Calculated properties

1. (110) MgO/BeO superlattice in the rock-salt structure, 7 and 1 cation planes in turn, stress-free, space group Pm, pseudocubic axes a ≤ b: r2SCAN+rVV10 (remark: not checked against measurements) mean Mg polar displacement along the a axis 0.012 Å, average Mg polar off-centering along b 0.012 Å, average Mg polar off-centering along c 0.055 Å, ionic polarisation using formal charges 26.1 μC cm⁻²
2. rs-MgO (16-f.u. supercell, 4 Mg replaced with Be), (001) layer, ε<sub>biaxial</sub> = -2%, one quasi-random configuration, SG P1, pseudocubic setting with a ≤ b: LDA (remark: not checked against measurements; includes local shifts around the defects) mean Mg polar displacement along the a axis 0.032 Å, average Mg polar off-centering along b 0.037 Å, average Mg polar off-centering along c 0.079 Å, ionic polarisation using formal charges 47.2 μC cm⁻²
3. rock-salt MgO with 4 Be for Mg in 16 formula units, one quasi-random cell, (111) film clamped to the lattice of VN, space group P1, pseudocubic axes a ≤ b ≤ c: LDA (remark: not checked against measurements; for one orientation of the dopants; includes local shifts around the defects) mean Mg polar displacement along the a axis 0.028 Å, average Mg polar off-centering along b 0.038 Å, average Mg polar off-centering along c 0.016 Å, ionic polarisation using formal charges 35.3 μC cm⁻²
4. rs-MgO (16-f.u. supercell, 1 Mg replaced with Be), (111) film clamped to the lattice of NbN, space group Cm, pseudocubic axes a ≤ b ≤ c: LDA (remark: not checked against measurements; includes local shifts around the defects) mean Mg polar displacement along the a axis 0.018 Å, average Mg polar off-centering along b 0.023 Å, average Mg polar off-centering along c 0.023 Å, ionic polarisation using formal charges 13.9 μC cm⁻²
5. (110) MgO/BeO superlattice in the rock-salt structure, alternating slabs 4 and 2 cation planes thick, cell and ions relaxed without stress, sp. gr. P21, pseudocubic axes ordered a ≤ b: r2SCAN+rVV10 (remark: not checked against measurements) mean Mg polar displacement along the a axis 0.000 Å, average Mg polar off-centering along b 0.000 Å, average Mg polar off-centering along c 0.164 Å, ionic polarisation using formal charges 47.8 μC cm⁻²
6. rs-MgO (16-f.u. supercell, 1 Mg replaced with Be), Cm phase, (001) film biaxially strained by +2%, pseudocubic setting with a ≤ b: r2SCAN+rVV10 (remark: not checked against measurements; includes local shifts around the defects) mean Mg polar displacement along the a axis 0.022 Å, average Mg polar off-centering along b 0.022 Å, average Mg polar off-centering along c 0.015 Å, ionic polarisation using formal charges 12.4 μC cm⁻²